Simulation summary

amorphous Hf16La13.5Ta5.2O65.3 | DFT (r2SCAN) (remark: a learned potential made the glass) | static dielectric constant 22.887
amorphous Hf65Lu15Al12Ta8 oxide | DFT (r2SCAN) (remark: a learned potential made the glass) | static dielectric constant 17.625
amorphous Nb70Si22Ta8 oxide | DFT (r2SCAN) (remark: a learned potential made the glass) | static dielectric constant 17.349
amorphous Al35.6Y4.4O60 | DFT (r2SCAN) (remark: a learned potential made the glass) | static dielectric constant 9.318
amorphous Si20.5Ca10.2La7.2O62 | DFT (r2SCAN) (remark: a learned potential made the glass) | static dielectric constant 9.479
amorphous Sn26.2Mg10.7O63.1 | DFT (r2SCAN) (remark: a learned potential made the glass) | static dielectric constant 13.327
amorphous La49Hf32Al19 oxide | DFT (r2SCAN) (remark: a learned potential made the glass) | static dielectric constant 20.720
amorphous SiC (density 2.513 g/cm³) | DFT (r2SCAN) (remark: a learned potential made the glass) | static dielectric constant 13.050
amorphous GeSiSe (atomic ratio Ge:Si:Se = 12:15:73) | DFT (r2SCAN) (remark: a learned potential made the glass) | static dielectric constant 6.869
amorphous As5Te4Se | DFT (r2SCAN) (remark: a learned potential made the glass) | static dielectric constant 22.062
amorphous GeSbSe (atomic ratio Ge:Sb:Se = 7:35:58) | DFT (r2SCAN) (remark: a learned potential made the glass) | static dielectric constant 23.881
amorphous Al35Hf33Ti32 oxide | DFT (r2SCAN) (remark: a learned potential made the glass) | static dielectric constant 17.549
amorphous Zn15.7Sn14.9In9.6O59.8 | DFT (r2SCAN) (remark: a learned potential made the glass) | static dielectric constant 16.478
amorphous Si78Mg22 oxide | DFT (r2SCAN) (remark: a learned potential made the glass) | static dielectric constant 4.682
amorphous GeTeSe (atomic ratio Ge:Te:Se = 33:10:57) | DFT (r2SCAN) (remark: a learned potential made the glass) | static dielectric constant 10.007
amorphous Y47Hf32Sc21 oxide | DFT (r2SCAN) (remark: a learned potential made the glass) | static dielectric constant 18.735
amorphous Nb59Ti18Ba13Si10 oxide | DFT (r2SCAN) (remark: a learned potential made the glass) | static dielectric constant 23.231
amorphous Ta20.9Y5.2Hf4.6O69.3 | DFT (r2SCAN) (remark: a learned potential made the glass) | static dielectric constant 17.993
amorphous Ti21.7Zr9Si2.7O66.7 | DFT (r2SCAN) (remark: a learned potential made the glass) | static dielectric constant 25.852
amorphous Zr38La29Hf19Nb14 oxide | DFT (r2SCAN) (remark: a learned potential made the glass) | static dielectric constant 22.636
amorphous Ga22Al14.2Sn3.1O60.6 | DFT (r2SCAN) (remark: a learned potential made the glass) | static dielectric constant 9.574
amorphous Zr24Hf5.3Si4O66.7 | DFT (r2SCAN) (remark: a learned potential made the glass) | static dielectric constant 20.127
amorphous Si27.9Sr12.6O41.7N17.9 | DFT (r2SCAN) (remark: a learned potential made the glass) | static dielectric constant 9.111
amorphous Al84Y16 oxide | DFT (r2SCAN) (remark: a learned potential made the glass) | static dielectric constant 9.913
amorphous Al26.9Sr13Si6.5O28.4N25.2 | DFT (r2SCAN) (remark: a learned potential made the glass) | static dielectric constant 10.761
amorphous Al20.6Ti14Si2.2O63.2 | DFT (r2SCAN) (remark: a learned potential made the glass) | static dielectric constant 13.701
amorphous Hf65Nb35 oxide | DFT (r2SCAN) (remark: a learned potential made the glass) | static dielectric constant 21.015
amorphous Zn33.3Sn11.1O55.6 | DFT (r2SCAN) (remark: a learned potential made the glass) | static dielectric constant 12.986
amorphous Al35.1Hf8.8O28.1N28.1 | DFT (r2SCAN) (remark: a learned potential made the glass) | static dielectric constant 12.354
amorphous Ga71Mg29 oxide | DFT (r2SCAN) (remark: a learned potential made the glass) | static dielectric constant 11.033
amorphous Hf29.7Si7O43N20.3 | DFT (r2SCAN) (remark: a learned potential made the glass) | static dielectric constant 17.917
amorphous (ZnO)0.602(Ga2O3)0.139(ZrO2)0.193(Al2O3)0.066 | DFT (r2SCAN) (remark: a learned potential made the glass) | static dielectric constant 14.020